First-principles data

cyclo[C(C)CCCHCHCH](ads) → CCCHCHCHCC(ads) on Ru(10-15) by rev-vdW-DF2 => C-C distance in the transition state (breaking bond) 2.03 Å, magnitude of the transition state's imaginary frequency (rigid slab) 337 cm-1, net Bader charge on the adsorbate in the transition state -1.40 e, zero-point correction to the forward barrier -0.07 eV